Calculated properties

RPBE//r²SCAN+rVV10 run on F/Si(100)-(2×1) with F-Si-Si-F dimers, etch step F(g) → F (on the site's neighbour Si), with the surface's Si-Si parted (the first reaction of F• near the Si-Si back bond of (*Ge)(*Si)(*SiF)SiF; Ge in place of one of the site's Si neighbours), lateral cell size: 1.18 nm² (remark: not checked against measurements) finished: reaction energy (from the separated reactants to the product) = -3.04 eV
r²SCAN+rVV10//rev-vdW-DF2 run on elementary step *Hf(NH2)F3 → *Hf(HF)(NH)F2 on the Hf/N-terminated (100) surface of HfN (remark: this method puts whole depositions too far uphill) finished: reaction energy (each species adsorbed separately) = 2.70 eV
rev-vdW-DF2 run on the reaction Ni(PF3)4* → Ni(PF3)3* + PF3* on Al-terminated Ni2Al3(10-11) (remark: this method puts whole depositions too far uphill; an adsorbate has partly split) finished: reaction energy (each species adsorbed separately) = -2.36 eV
optB88-vdW//rev-vdW-DF2 run on the reaction CH3CHCHCH2* → CH2CHCHCH2* + H* on Ir(100) (remark: not checked against measurements) finished: reaction energy (each species adsorbed separately) = -0.57 eV
r²SCAN+rVV10//rev-vdW-DF2 run on O-transfer step from adsorbed CH3C(N)NCH2O to the Cu(111) surface, CH3C(N)NCH2O* → CH3C(N)NCH2* + O* (remark: not checked against measurements) finished: reaction energy (each species adsorbed separately) = 0.56 eV
HSE06-D3(BJ)//r²SCAN+rVV10 run on amorphous SiO2 with 4.1 OH per nm², reaction O-H* + O-As(NMe2)2* → (O)2As(NMe2)* + HNMe2 (later ligand exchange; following O-H* + As(NMe2)3 → O-As(NMe2)2* + HNMe2; the grafted As is bonded to one O of the surface), 1.45 nm² cell (remark: not checked against measurements; one patch of a glass that a learned potential made) finished: reaction energy (to the separated products) = 0.57 eV, reaction energy (to the adsorbed products, before desorption) = 0.33 eV, desorption energy of the gaseous product = 0.25 eV
RPBE//rev-vdW-DF2 run on reaction Al(iPr-amd)I2* → Al(iPr-amd)I* + I* on Al/Cu-terminated η2-CuAl(001) (axes b < c < a), iPr-amd: N,N'-diisopropylacetamidinate (remark: this method puts whole depositions too far uphill) finished: reaction energy (each species adsorbed separately) = -0.15 eV
optB88-vdW//rev-vdW-DF2 run on the reaction TiCl4* + SiCl3* → TiCl3* + SiCl4* on Si/Ti-terminated C54-TiSi2(131) (axes a < b < c) (remark: this method puts whole depositions too far uphill) finished: reaction energy (each species adsorbed separately) = 1.39 eV
rev-vdW-DF2//r²SCAN+rVV10 run on F/Ge(100)-(2×1) with F-Ge-Ge-F dimers, etch step (*Ge)GeF3 + H2O(g) → *GeH + GeF3(OH)(g) (H2O breaking the last Ge-Ge back bond; once the site has reacted with 2 F2), lateral cell size: 1.28 nm² (remark: not checked against measurements; may include the relief of strain in an etched pit; other bonds change too) finished: reaction energy (from the separated reactants to the separated products) = 0.54 eV, reaction energy (from the separated reactants to the adsorbed products, before desorption) = -0.05 eV, desorption energy of the gaseous product = 0.59 eV
r²SCAN+rVV10 run on a-InGaZnO4 at a surface coverage of 6.9 OH/nm², reaction O-H* + InCp → O-In* + CpH (first ligand exchange), computational cell spanning 1.16 nm^2 (remark: not checked against measurements; one patch of a glass that a learned potential made) finished: reaction energy (from the separated reactants to the separated products) = -0.23 eV, reaction energy (from the separated reactants to the adsorbed products, before desorption) = -0.80 eV, desorption energy of the gaseous product = 0.57 eV
HSE06-D3(BJ)//r²SCAN+rVV10 run on monoclinic HfO2(-111) with hydroxyl coverages of 2.3 OH/nm² (terminal) and 2.3 OH/nm² (bridging), reaction O-H* + O-Hf(OtBu)3* → (O)2Hf(OtBu)2* + tBuOH (later ligand exchange; following O-H* + Hf(OtBu)4 → O-Hf(OtBu)3* + tBuOH; the grafted Hf is bonded to two O of the surface), 1.31 nm² simulation cell (remark: not checked against measurements) finished: reaction energy (to the separated products, at the best site found) = 1.92 eV
RPBE//rev-vdW-DF2 run on the reaction SiF* → F* + Si* on Si-terminated NbSi2(10-12) precovered with 13.7 Si per nm², 1.53 nm² cell (remark: not checked against measurements; the surface itself rearranges; the layer has a lower arrangement that the search missed) finished: reaction energy (each species adsorbed separately) = -0.33 eV
r²SCAN+rVV10//rev-vdW-DF2 run on the reaction H2* → 2 H* on Si-terminated tetragonal WSi2(112) precovered with 9.6 H per nm², 1.24 nm² cell (remark: not checked against measurements; the layer rearranges into a higher form than its reference, and a lower one may exist) finished: reaction energy (each species adsorbed separately) = -0.02 eV
RPBE//rev-vdW-DF2 run on adsorbed SiH3Cl → adsorbed SiH3 + adsorbed Cl on Ni/Si-terminated NiSi(111) bearing 1.3 iPr-amd ligands per nm², 1.54 nm² cell, iPr-amd: N,N'-diisopropylacetamidinate (remark: not checked against measurements; an adsorbed state may be short-lived) finished: reaction energy (each species adsorbed separately) = -0.86 eV
RPBE//rev-vdW-DF2 run on formation of cyclo[CCCCHCHCH]* and H* from cyclo[CCCHCHCHCH]* on the Ti5Si3(0001) facet with Si/Ti termination (remark: not checked against measurements; the program warned about an electronic state) finished: reaction energy (each species adsorbed separately) = -0.29 eV
rev-vdW-DF2//r²SCAN+rVV10 run on otherwise H-terminated AlN(0001), reaction Cl* + H* → HCl(g) (recombinative desorption) at two neighbouring top atoms (Al-Cl and Al-H), three out of four top-layer atoms carry H, 1.00 nm² simulation cell (remark: not checked against measurements) finished: reaction energy (to the separated products) = 3.96 eV